Computed values

r2SCAN molecular dynamics predicts that one impact of a neutral 25 eV Ar atom on Si(111), with one H on each top Si atom, after 7.8 exchanges per nm² of H for F (incident along the normal, on a line that passes 1.72 Å from F 1.6 Å above the top and 1.72 Å from Si at the top, slab at 0 K, depths below the host's highest atom, negative above it) (remark: one trajectory, not a mean) has a ΔPE at 1.2 fs of -0.02 eV, a ΔPE at 7.1 fs of 0.07 eV, a ΔPE at 13 fs of 0.73 eV, a ΔPE at 19.1 fs of 2.42 eV, a ΔPE at 25.5 fs of 3.36 eV and a ΔPE at 32.4 fs of 6.71 eV. r2SCAN molecular dynamics gives one impact of a neutral 25 eV Ar atom on β-Si3N4(0001) with 6.0 F and 6.0 NH per nm² (incident along the normal, on a line that passes 0.15 Å from H 0.7 Å above the top and 0.52 Å from N 0.2 Å below the top, slab at 0 K, depths below the host's highest atom, negative above it) (remark: one trajectory, not a mean) a ΔPE at 40.6 fs of 15.01 eV, a ΔPE at 74 fs of 17.27 eV, a ΔPE at 102.5 fs of 14.88 eV, a ΔPE at 123.4 fs of 12.17 eV, a ΔPE at 161 fs of 9.61 eV and a ΔPE at 178.7 fs of 8.97 eV. r2SCAN molecular dynamics gives the recoil ejection of HfBr from the surface of initially bare monoclinic HfO2(-111), then modified (added HBr: 0.8 per nm²) (kick along the outward normal to the group HfBr as a whole with ligands that it shared with its neighbours, which has 6 Hf-O and 2 Br-Hf bonds to the surface and whose Hf lies 2.03 Å below the highest atom, 1.31 nm² cell at 0 K, one trajectory after a recoil of 22.89 eV) a ΔPE at 13.3 fs of 1.98 eV, a ΔPE at 26.8 fs of 4.46 eV, a ΔPE at 40.3 fs of 6.34 eV, a ΔPE at 56.8 fs of 8.68 eV, a ΔPE at 74.8 fs of 10.22 eV and a ΔPE at 94.3 fs of 11.61 eV. r2SCAN molecular dynamics predicts that one impact of a neutral 50 eV Ar atom on α-cristobalite SiO2(101) with 4.9 single silanols per nm², after adding 2.5 HCl per nm² (incident along the normal, aimed at a point 0.1 Å from the highest Si atom, on a line that passes 1.16 Å from H 0.5 Å above the top and 0.81 Å from O 0.1 Å below the top, slab at 0 K, depths below the host's highest atom, negative above it) (remark: one trajectory, not a mean) has a ΔPE at 22.9 fs of 11.24 eV, a ΔPE at 28.7 fs of 8.02 eV, a ΔPE at 75.3 fs of 28.92 eV, a ΔPE at 126.3 fs of 27.27 eV, a ΔPE at 180.5 fs of 22.58 eV and a ΔPE at 254.9 fs of 20.73 eV.